Calculated properties

Al3P2As in I-4m2 by HSE06 -> theoretical band gap 2.2 eV
ScRuCo2C in P4/mmm, +1% isotropic strain within the (001) plane by PET-OMat-S (machine-learned potential) -> energy relative to the unstrained structure 2.948 meV/atom, mean biaxial stress (tension positive) 3.894 GPa
ordered InSe0.5S0.5 in P2/m by HSE06 -> atomic volume 27 Å3/atom
ordered K0.5Na0.5AuTe in Amm2, using the KNaAu2Se2 cell parameters by PBEsol (remark: without LO-TO splitting) -> top zone-centre optical mode 206 cm^-1